## I2/D0_23-ZrAl3(110) (Al-terminated)
rev-vdW-DF2 results
remark: some starts fell apart, so it may be short-lived
change in zero-point vibrational energy (ZPVE) upon adsorption: 0.01 eV
total net Bader charge summed over the adsorbate atoms: -0.92 e
work function change upon adsorption at one adsorbate per 1.47 nm²: 1.28 eV
harmonic ν_max of the adsorbate: 120 cm^-1